DFT results

## transition state in the aqueous oxidation of the Si-Sb bond of Si(OH)3-SbH2 (a cluster model of antimony-doped silicon) by peracetic acid, 3 further explicit waters, etchant at 1 mol/L, one-step oxidation; at this point: Si-O forms, Sb-O forms, Si-Sb breaks, O-O breaks and H transfer
ωB97M-V/SMD//B3LYP-D4 results
Si–Sb(leaving group) Wiberg bond index: 0.85
IAO charge on the central Si atom: 1.52 e
IAO partial charge of the leaving antimony atom: 0.09 e
WBI(Si–O, forming): 0.31